ZrMoSe3Te [P3m1]
functional: r²SCAN+rVV10
density of states within about 0.2 eV of the Fermi level: 0.336 states/eV per atom

HfFeGe [P-62m]
functional: PW91
density of states within about 0.2 eV of the Fermi level: 0.576 states/eV per atom

W4Mo3 [Fmm2], -2% uniaxial strain parallel to [010]
functional: rSCAN
density of states within about 0.2 eV of the Fermi level: 0.468 states/eV per atom
energy relative to the unstrained cell: 7.877 meV/atom
uniaxial stress, positive in tension: -7.630 GPa

ReIrCu2N6 [R-3]
functional: LDA
density of states within about 0.2 eV of the Fermi level: 0.601 states/eV per atom

MnFe3B4 [Pm], +2% biaxial strain in the (001) plane
functional: PBE
density of states within about 0.2 eV of the Fermi level: 0.614 states/eV per atom
spin polarisation near the Fermi level: -67.27 %
largest spin moment on one atom: 1.674 μB

CeLaFe2Ge2 [P4mm], lattice parameters set to CeLaFe2Si2 values
functional: PBEsol
remark: doubtful
density of states within about 0.2 eV of the Fermi level: 0.838 states/eV per atom

B11 TiCu
functional: PBEsol
density of states within about 0.2 eV of the Fermi level: 0.599 states/eV per atom

WVN2 [P4/mmm]
functional: PBEsol
density of states within about 0.2 eV of the Fermi level: 0.751 states/eV per atom
mean Fermi velocity: 4.366 10⁵ m/s

IrRh2NiAl4 [Pmm2]
functional: r2SCAN
density of states within about 0.2 eV of the Fermi level: 0.392 states/eV per atom

Ti2CO [R-3m], biaxially strained by -1% in the (11-20) plane
functional: PBE
density of states within about 0.2 eV of the Fermi level: 0.423 states/eV per atom
energy relative to the unstrained cell: 2.838 meV/atom
mean in-plane stress, positive in tension: -4.757 GPa

ZnGeN2 [P-6m2]
functional: PBE
density of states within about 0.2 eV of the Fermi level: 0.353 states/eV per atom

rock-salt GaAs [Fm-3m]
functional: AM05
density of states within about 0.2 eV of the Fermi level: 0.576 states/eV per atom
mean Fermi velocity: 9.277 10⁵ m/s

SnSi3C2Ge2 [Pm]
functional: PBE
density of states within about 0.2 eV of the Fermi level: 0.258 states/eV per atom

Pb2CGe [P63mc]
functional: PBE
density of states within about 0.2 eV of the Fermi level: 0.385 states/eV per atom

Pb2Ge2Se3Te3 [Cm], biaxially strained by -3% in the (001) plane
functional: rVV10
density of states within about 0.2 eV of the Fermi level: 0.627 states/eV per atom
energy relative to the unstrained cell: 5.930 meV/atom
mean in-plane stress, positive in tension: -0.959 GPa

FePtPdNi [Pmmm]
functional: PBE
density of states within about 0.2 eV of the Fermi level: 0.841 states/eV per atom
mean Fermi velocity: 3.271 10⁵ m/s
spin polarisation near the Fermi level: -54.91 %
largest spin moment on one atom: 3.150 μB

AuCuO4 [Amm2], at 1 GPa
functional: optB88-vdW
density of states within about 0.2 eV of the Fermi level: 0.632 states/eV per atom

Zr2NiZnAl2 [C2/m], biaxially strained by -3% in the (001) plane
functional: optB88-vdW
density of states within about 0.2 eV of the Fermi level: 0.643 states/eV per atom

WSiC2 [R3m]
functional: r²SCAN+rVV10
density of states within about 0.2 eV of the Fermi level: 0.389 states/eV per atom
mean Fermi velocity: 3.461 10⁵ m/s

Hf3Ru3BiAs2 [P3], biaxially strained by +4.5% in the (0001) plane
functional: PBEsol
density of states within about 0.2 eV of the Fermi level: 0.737 states/eV per atom
energy relative to the unstrained cell: 46.90 meV/atom
mean in-plane stress, positive in tension: 8.637 GPa

ZrTa3AlC5 [R3m], -2.25% uniaxial strain parallel to [0001]
functional: PBE
density of states within about 0.2 eV of the Fermi level: 0.221 states/eV per atom

Ru2MoGe2Si4 [Cm]
functional: AM05
density of states within about 0.2 eV of the Fermi level: 0.365 states/eV per atom

AuAg [Pmmn]
functional: PBEsol
density of states within about 0.2 eV of the Fermi level: 0.288 states/eV per atom
mean Fermi velocity: 11.24 10⁵ m/s

Zr2TiPtSi4 [Pm], -1% biaxial strain in the (001) plane
functional: LAK
remark: doubtful: the average over energy may be far from the value at the Fermi level itself, and can even change the other way
density of states within about 0.2 eV of the Fermi level: 0.402 states/eV per atom